{"formula": "monoclinic IGZO (InGaZnO4)", "sg": "No. 10", "case": "vanadium replacing Ga, with its cations ordered, net spin 0 μB at charge +2 and 1 μB at charge +1", "xc": "DD-r2SCAN + one-dimensional multiphonon theory with HSE06 coupling", "remark": "other routes probably dominate; such values missed their lab check badly, and real capture can be far faster", "direct multiphonon capture cross-section at 300 K (electron capture at charge +2) [cm²]": 3.8e-20}
{"formula": "orthorhombic disilicon dinitride oxide (Si2N2O)", "sg": "No. 36", "case": "O-site vacancy, net spin 1 μB at charge +1 and 0 μB at charge 0", "xc": "HISS + one-dimensional multiphonon theory with HSE06 coupling", "remark": "one charge is never the lowest (negative U); such values missed their lab check badly, and real capture can be far faster", "direct multiphonon capture cross-section at 300 K (hole capture at charge 0) [cm²]": 1.5e-14}
{"formula": "α-quartz silica", "sg": "No. 154", "case": "Zn replacing Si, net spin 1 μB at charge +1 and 0 μB at charge 0, in a metastable form at charge +1", "xc": "DD-r2SCAN + one-dimensional multiphonon theory with HSE06 coupling", "remark": "it has rearranged away from the named sites; the same atoms are lower as another defect; one vibration describes it poorly; from an extrapolated curve; other routes probably dominate; such values missed their lab check badly, and real capture can be far faster", "direct multiphonon capture cross-section at 300 K (hole capture at charge 0) [cm²]": 4.9e-18}
{"formula": "gallium nitride (GaN)", "case": "Ti replacing Ga, net spin 0 μB at charge +1 and 1 μB at charge 0", "xc": "HSE06 + one-dimensional multiphonon theory", "remark": "other routes probably dominate; depends on where the coupling is taken; such values missed their lab check badly, and real capture can be far faster", "direct multiphonon capture cross-section at 300 K (electron capture at charge +1) [cm²]": 2.4e-18, "direct multiphonon capture cross-section at 150 K (electron capture at charge +1) [cm²]": 3.7e-18, "direct multiphonon capture cross-section at 450 K (electron capture at charge +1) [cm²]": 2.1e-18, "direct multiphonon capture coefficient at 300 K (electron capture at charge +1) [cm³/s]": 6.2e-11, "activation energy of the capture cross-section near 300 K (electron capture at charge +1) [eV]": -0.01}
{"formula": "m-hafnium oxide", "case": "Li replacing Hf, net spin 1 μB at charge 0 and 0 μB at charge -1", "xc": "DD-r2SCAN + one-dimensional multiphonon theory with HSE06 coupling", "remark": "the host also self-traps holes; from an extrapolated curve; near or past the s-wave limit, so it only shows fast capture; such values missed their lab check badly, and real capture can be far faster", "direct multiphonon capture cross-section at 300 K (hole capture at charge -1) [cm²]": 4e-13}
{"formula": "silicon (Si)", "case": "Se at a substitutional site complexed with Se at a substitutional site, net spin 1 μB at charge +1 and 0 μB at charge 0", "xc": "HISS + one-dimensional multiphonon theory with HSE06 coupling", "remark": "depends on the cell's size; from an extrapolated curve; other routes probably dominate; such values missed their lab check badly, and real capture can be far faster", "direct multiphonon capture cross-section at 300 K (electron capture at charge +1) [cm²]": 1.3e-15}
{"formula": "4H-silicon carbide", "case": "Pd replacing Si, on the hexagonal site of Si, net spin 2 μB at charge 0 and 3 μB at charge -1", "xc": "r2SCAN + one-dimensional multiphonon theory with HSE06 coupling", "remark": "other routes probably dominate; such values missed their lab check badly, and real capture can be far faster", "direct multiphonon capture cross-section at 300 K (electron capture at charge 0) [cm²]": 3.8e-21}
{"formula": "baddeleyite (zirconia)", "case": "interstitial F, net spin 2 μB at charge +1 and 1 μB at charge 0, in a metastable form at charge 0", "xc": "HSE06 + one-dimensional multiphonon theory", "remark": "the same atoms are lower as another defect; the host also self-traps holes; from an extrapolated curve; near or past the s-wave limit, so it only shows fast capture; such values missed their lab check badly, and real capture can be far faster", "direct multiphonon capture cross-section at 300 K (hole capture at charge 0) [cm²]": 5.2e-15, "direct multiphonon capture cross-section at 150 K (hole capture at charge 0) [cm²]": 3.6e-15, "direct multiphonon capture cross-section at 450 K (hole capture at charge 0) [cm²]": 6.5e-15, "direct multiphonon capture coefficient at 300 K (hole capture at charge 0) [cm³/s]": 3.3e-08, "activation energy of the capture cross-section near 300 K (hole capture at charge 0) [eV]": 0.02}
{"formula": "aluminum nitride (AlN)", "case": "N-site vacancy, net spin 1 μB at charge +2 and 0 μB at charge +1", "xc": "HISS + one-dimensional multiphonon theory with HSE06 coupling", "remark": "such values missed their lab check badly, and real capture can be far faster", "direct multiphonon capture cross-section at 300 K (hole capture at charge +1) [cm²]": 2.7e-19}
{"formula": "diamond-cubic Ge", "sg": "Fd-3m", "case": "Ti on Ge's site, net spin 1 μB at charge -1 and 2 μB at charge -2, in a metastable form at charge -1", "xc": "DD-r2SCAN + one-dimensional multiphonon theory with HSE06 coupling", "remark": "it has rearranged away from the named sites; a lower state was found; one charge would lose its carrier to a band; this level is far from its measurements; from an extrapolated curve; such values missed their lab check badly, and real capture can be far faster", "direct multiphonon capture cross-section at 300 K (electron capture at charge -1) [cm²]": 2e-18}
{"formula": "β-gallium oxide", "case": "Pt replacing Ga, on the Ga site with 6 O neighbours at a mean 2.00 Å, net spin 0 μB at charge +1 and 1 μB at charge 0", "xc": "HISS + one-dimensional multiphonon theory with HSE06 coupling", "remark": "other routes probably dominate; such values missed their lab check badly, and real capture can be far faster", "direct multiphonon capture cross-section at 300 K (electron capture at charge +1) [cm²]": 1.9e-16}
{"formula": "beta-silicon nitride", "case": "Si-on-N antisite complexed with a N-site vacancy, on the N site with 3 Si neighbours at a mean 1.74 Å and the N site with 3 Si neighbours at a mean 1.74 Å, net spin 0 μB at charge -2 and 1 μB at charge -3", "xc": "DD-r2SCAN + one-dimensional multiphonon theory with HSE06 coupling", "remark": "the repulsion is overstated; such values missed their lab check badly, and real capture can be far faster", "direct multiphonon capture cross-section at 300 K (electron capture at charge -2) [cm²]": 1.8e-19}
{"formula": "alpha-alumina", "case": "P replacing O, net spin 0 μB at charge +3 and 1 μB at charge +2, in a metastable form at charge +2", "xc": "r2SCAN + one-dimensional multiphonon theory with HSE06 coupling", "remark": "it has rearranged away from the named sites; one charge is never the lowest (negative U); other routes probably dominate; depends on where the coupling is taken; such values missed their lab check badly, and real capture can be far faster", "direct multiphonon capture cross-section at 300 K (electron capture at charge +3) [cm²]": 3.8e-18}
{"formula": "CuAu-I ordered GaInAs2", "sg": "No. 115", "case": "Pt replacing Ga, net spin 0 μB at charge +1 and 1 μB at charge 0", "xc": "HSE06 + one-dimensional multiphonon theory", "remark": "the spin is unsure; such values missed their lab check badly, and real capture can be far faster", "direct multiphonon capture cross-section at 300 K (hole capture at charge 0) [cm²]": 2.2e-14, "direct multiphonon capture cross-section at 150 K (hole capture at charge 0) [cm²]": 1.9e-14, "direct multiphonon capture cross-section at 450 K (hole capture at charge 0) [cm²]": 2.2e-14, "direct multiphonon capture coefficient at 300 K (hole capture at charge 0) [cm³/s]": 3.9e-07, "activation energy of the capture cross-section near 300 K (hole capture at charge 0) [eV]": 0.00}
{"formula": "HfZrO4", "sg": "Pc", "case": "Mn on Hf's site, net spin 2 μB at charge +1 and 3 μB at charge 0", "xc": "r2SCAN + one-dimensional multiphonon theory with HSE06 coupling", "remark": "the spin is unsure; may be a broken-symmetry spin state; the host also self-traps holes; from an extrapolated curve; such values missed their lab check badly, and real capture can be far faster", "direct multiphonon capture cross-section at 300 K (hole capture at charge 0) [cm²]": 6.2e-17}